DFT results

Crystal  Symmetry  Case  Method  Remark  Result  expt.
Pb2FeNbO6  Fm-3m  +2.4% uniaxial strain along [110], other dimensions held  DFT (PBEsol)  not the ground state  density of states within about 0.2 eV of the Fermi level 0.146 states/eV per atom; spin polarisation near the Fermi level 3.94 %; largest spin moment on one atom 3.945 μB; energy relative to the unstrained cell 4.749 meV/atom; uniaxial stress, positive in tension 5.703 GPa  unstrained PbFe0.5Nb0.5O3 (alloy, rhombohedral perovskite, R3): ordered moment 2.55 μB (polycrystal, for Fe, 4.2 K, neutron diffraction)
Pt5Sn2  P4/mmm  +1% uniaxial strain along [110]  rev-vdW-DF2  -  density of states within about 0.2 eV of the Fermi level 0.208 states/eV per atom  -
Pb2In2S3Po2  P-3m1  -  DFT-LDA  -  density of states within about 0.2 eV of the Fermi level 0.122 states/eV per atom  -
Mn2AlZn  P4/mmm  -  r2SCAN meta-GGA  -  density of states within about 0.2 eV of the Fermi level 0.567 states/eV per atom; mean Fermi velocity 4.381 10⁵ m/s; spin polarisation near the Fermi level -8.32 %; largest spin moment on one atom 3.003 μB  -